compound & space group & system & method & remark & result \\
\hline
Si & R-3m & - & HSE & doubtful: it relaxed to a cell whose proportions differ from the given one's by over 8% & electronic DOS in a window of about ±0.2 eV centered on the Fermi energy 0.379 states/eV per atom; average vF 16.75 10⁵ m/s \\
SrP & P63/mmc & starting from the wurtzite structure & WC & - & electronic DOS in a window of about ±0.2 eV centered on the Fermi energy 1.548 states/eV per atom; average vF 1.984 10⁵ m/s; relative energy vs. the C2/m polymorph 440.3 meV/atom \\
Al5Cu3Pt2 & P4/mmm & [110] axis strained uniaxially by +3.6% & r²SCAN & - & electronic DOS in a window of about ±0.2 eV centered on the Fermi energy 0.264 states/eV per atom; E_strain 5.936 meV/atom; tension-positive uniaxial stress 4.499 GPa \\
W6InSn & Pm-3 & - & WC & - & electronic DOS in a window of about ±0.2 eV centered on the Fermi energy 0.543 states/eV per atom \\
SnSc4AsTe2 & P2/m & - & r²SCAN & - & electronic DOS in a window of about ±0.2 eV centered on the Fermi energy 0.351 states/eV per atom \\
Pd3PtFe4 & P4/mmm & - & HISS & - & electronic DOS in a window of about ±0.2 eV centered on the Fermi energy 0.309 states/eV per atom; near-EF spin polarization -37.25 %; maximum spin magnetic moment on a single atom 3.516 Bohr magnetons \\
TaSe2 & Fmm2 & under biaxial strain of -2% in the (010) plane & optB88-vdW & - & electronic DOS in a window of about ±0.2 eV centered on the Fermi energy 0.836 states/eV per atom; average vF 2.520 10⁵ m/s; E_strain 12.14 meV/atom; average in-plane stress (tensile positive) -4.320 GPa \\
Zn2Pt3Mg3 & Immm & under biaxial strain of +1.5% in the (001) plane & TASK & - & electronic DOS in a window of about ±0.2 eV centered on the Fermi energy 0.228 states/eV per atom \\
Ti2Fe2Rh2SiAl & P-4m2 & - & GGA-PBEsol & - & electronic DOS in a window of about ±0.2 eV centered on the Fermi energy 0.564 states/eV per atom; near-EF spin polarization 60.61 %; shear modulus (VRH average) 74.43 GPa; Hill Young's modulus EH 201.0 GPa; elastic stiffness coefficient c11 347.8 GPa; elastic stiffness coefficient c12 123.8 GPa \\
NiPtCo3Fe5 & P4mm & - & MS2 & - & electronic DOS in a window of about ±0.2 eV centered on the Fermi energy 0.687 states/eV per atom; near-EF spin polarization -58.52 %; maximum spin magnetic moment on a single atom 2.980 Bohr magnetons \\
MoP2 & Cmc21 & pressure: 3 GPa & HSE & - & electronic DOS in a window of about ±0.2 eV centered on the Fermi energy 0.114 states/eV per atom \\
AlZn4Ag5 & P4/mmm & - & SCAN+rVV10 & - & electronic DOS in a window of about ±0.2 eV centered on the Fermi energy 0.226 states/eV per atom \\
SnCu8Ge & P422 & - & PBEsol+SOC & - & electronic DOS in a window of about ±0.2 eV centered on the Fermi energy 0.276 states/eV per atom \\
CuTa3 & Cmmm & pressure: 8 GPa & DFT-LDA & - & electronic DOS in a window of about ±0.2 eV centered on the Fermi energy 0.785 states/eV per atom; average vF 4.416 10⁵ m/s \\
Sc4O3 & I4/mmm & lattice fixed to that of Y4O3 & WC & - & electronic DOS in a window of about ±0.2 eV centered on the Fermi energy 0.821 states/eV per atom \\
Ru3MnLa2As4 & P-4m2 & lattice fixed to that of La2MnCo3As4 & r²SCAN & - & electronic DOS in a window of about ±0.2 eV centered on the Fermi energy 0.635 states/eV per atom; near-EF spin polarization -0.25 %; maximum spin magnetic moment on a single atom 3.557 Bohr magnetons \\
CoW6Ta & P4/mmm & - & v2-sregTM & - & electronic DOS in a window of about ±0.2 eV centered on the Fermi energy 0.544 states/eV per atom; near-EF spin polarization 3.17 %; maximum spin magnetic moment on a single atom 1.565 Bohr magnetons \\
Al2InLuO6 & P4/mmm & lattice fixed to that of LuBiAl2O6 & rev-vdW-DF2 & - & electronic DOS in a window of about ±0.2 eV centered on the Fermi energy 0.127 states/eV per atom \\
Ir8Mn & I4/mmm & - & GGA-PBEsol & - & electronic DOS in a window of about ±0.2 eV centered on the Fermi energy 0.857 states/eV per atom; near-EF spin polarization 4.21 %; shear modulus (VRH average) 232.2 GPa; Hill Young's modulus EH 572.0 GPa; elastic stiffness coefficient c11 692.7 GPa; elastic stiffness coefficient c12 138.8 GPa \\
ReNb8 & I4/mmm & - & r²SCAN & - & electronic DOS in a window of about ±0.2 eV centered on the Fermi energy 1.118 states/eV per atom; shear modulus (VRH average) 25.68 GPa; Hill Young's modulus EH 73.74 GPa; elastic stiffness coefficient c11 275.9 GPa; elastic stiffness coefficient c12 134.0 GPa; elastic stiffness coefficient c13 157.7 GPa \\
SnTe2 & P63mc & +1.5% uniaxial strain along [0001] & r2SCAN+rVV10 & - & electronic DOS in a window of about ±0.2 eV centered on the Fermi energy 0.354 states/eV per atom \\
In3AgAu3Sb2 & I-4m2 & under biaxial strain of -2% in the (110) plane & r²SCAN & - & electronic DOS in a window of about ±0.2 eV centered on the Fermi energy 0.269 states/eV per atom; average in-plane stress (tensile positive) -1.326 GPa \\
La6InGe2 & P-62m & - & vdW-DF3-opt1 & - & electronic DOS in a window of about ±0.2 eV centered on the Fermi energy 1.172 states/eV per atom \\
LuMg4La3 & P4/mmm & - & r2SCAN+D4 & - & electronic DOS in a window of about ±0.2 eV centered on the Fermi energy 1.029 states/eV per atom \\